DFT results

DFT-PBEsol predicts that Se at the P position (Se(P)) in rhombohedral B2NP (space group R3m, no. 160) (sublattice concentration 1/7) has a cell parameter a of 2.897 Å, a c-axis length of 14.55 Å, an average distance from the dopant site to its 4 nearest neighbors of 1.983 Å and a lattice volume change on a per-atom basis of 1.177 %.

AM05 gives a (11-20)-oriented rhombohedral ordered Mg0.8Cd0.2Se surface (space group R3m, no. 160) (8.5 Å thick film) (remark: doubtful: it includes the strain energy of another functional's geometry) a surface energy γ of 0.45 J/m2.

PBE0@PBE predicts that a sheet of WTe2 (space group R3m) (3 layers) (remark: doubtful) has an electron affinity (EA) of 3.18 eV.

SevenNet-0+D3(BJ) (machine-learned potential) predicts that SrHfTa2O8 (space group Cm) has a formation energy of -3.10 eV atom⁻¹.

PET-OMat-S+D3(BJ) (machine-learned potential) gives Sb at the Si position (Sb(Si)) in monoclinic ZnSnSi2O7 (space group C2, no. 5) (sublattice concentration 1/6) a ΔE_sub of 5.80 eV.

PBE+D3(BJ) predicts that MgZnBr4 (space group P2/m) has a volume per atom of 25.7 Å³/atom.

DFT-PBE predicts that rhombohedral ordered Sn0.2Ge0.2Si0.6 (space group R3m, no. 160) has a density of states N(E) averaged over approximately E_F ± 0.4 eV of 0.057 states/eV per atom.

PBE0@PBE gives tetragonal ordered Ga0.8Al0.2As (space group I-4, no. 82) a computed band-gap energy of 1.74 eV. In experiments on Ga0.8Al0.2As (alloy, F-43m), the band gap is 1.76 eV (film, low temperature, -400 mV bias, photocurrent onset).

DFT-PBE gives a (010)-oriented monoclinic Ag2CuSn surface (space group P21/m, no. 11) (9.1 Å thick film) (remark: doubtful: it includes the strain energy of another functional's geometry) a surface energy γ of 0.50 J/m2.

PBE+D3 predicts that Ge3C (space group P3m1) has a density of states N(E) averaged over approximately E_F ± 0.4 eV of 0.163 states/eV per atom.

DFT (LDA) gives I at the S position (I(S)) in hexagonal NbPbS2 (space group P63/mmc, no. 194) (sublattice concentration 1/16) a density of states N(E) averaged over approximately E_F ± 0.4 eV of 0.267 states/eV per atom.

DFT-PBE predicts that rhombohedral CuAlHf2O6 (space group R3, no. 146) has a formation energy of -2.68 eV atom⁻¹.

DFT-PBEsol predicts that a (100)-oriented orthorhombic ordered NiGe0.5Si0.5 surface (space group Pmn21, no. 31) (8.4 Å thick film) has an average nearest-neighbor distance of 2.278 Å, a separation of the film's two opposite outermost atomic planes of 6.863 Å and a smallest interatomic separation of 2.230 Å.

PET-MAD-S 1.6 (machine-learned potential) gives monoclinic ordered Na0.5Li0.5Si2N3 (space group Cm, no. 8) a formation energy of -1.28 eV atom⁻¹.

DFT-r2SCAN gives beta-vanadium(V) oxide (remark: doubtful) an effective mass of electrons of 1.10 mₑ.

r2SCAN+rVV10 predicts that a neutral Ti-on-Zr antisite in ZrTiN (space group Pmn21) (24-atom cell) has a density of states N(E) averaged over approximately E_F ± 0.4 eV of 0.490 states/eV per atom.

DFT-PBE gives monoclinic ordered Sn0.3Ge0.4Si0.3 (space group Cm, no. 8) a cell parameter a of 13.89 Å, a cell length b of 4.201 Å, a c-axis length of 10.30 Å, a calculated density of 4.633 g/cc, an average nearest-neighbor distance of 2.525 Å and a lattice parameter β (conventional cell) of 119.3 deg.

DFT-r2SCAN predicts that a neutral Mg vacancy defect (Vac(Mg)) in karrooite (magnesium dititanate) (space group Cmcm, no. 63) (cell size N_atoms = 48) has a net spin magnetic moment per cell of 1.993 Bohr magnetons and a maximum atom-resolved spin moment of 0.193 Bohr magnetons.

DFT-r2SCAN predicts that Ga6P3SbAs2 (space group C2) has an aggregate compressional wave velocity V_P of 5.394 km/s, a transverse wave speed c_T in a polycrystalline solid of 3.192 km/s and a Debye temperature Θ_D from the average sound velocity of 373.6 K.

r2SCAN+D4 gives trigonal ordered Hg0.5Zn0.5Se0.5Te0.5 (space group P3m1, no. 156) a computed band-gap energy of 0.00 eV.

DFT-PBE predicts that tetragonal RhNiAl2 (space group P4/mmm, no. 123) has a density of states N(E) averaged over approximately E_F ± 0.2 eV of 0.439 states/eV per atom, an average v_F of 4.499 10⁵ m/s, a VRH shear modulus G of 78.02 GPa, a polycrystalline Young's modulus (Hill) of 203.9 GPa, an elastic modulus C11 of 243.9 GPa and an elastic modulus C12 of 135.4 GPa.

SevenNet-l3i5 (machine-learned potential) predicts that tetragonal Sr4Fe2NiPtO12 (space group I4/mmm, no. 139) has a volume per atom of 12.4 Å³/atom.

DFT (LDA) predicts that a (11-20)-oriented rhombohedral ordered PbS0.6Te0.4 surface (space group R-3m, no. 166) (4.3 Å thick film) (remark: doubtful: it includes the strain energy of another functional's geometry) has a surface energy γ of 0.33 J/m2.

LDA+U gives BiAsFeAlO6 (space group R3) a net spin moment of 0.50 μB per atom.